* monoclinic La4O4SSe [P2/m, monoclinic]: HSE06 hybrid DFT calculated E_g 3.8 eV
* trigonal magnesium cadmium zinc oxide Mg2CdZn3O6 [P3m1, trigonal], under biaxial strain of +3% in the (0001) plane, other dimensions fixed: HSE06@PBE calculated E_g 1.9 eV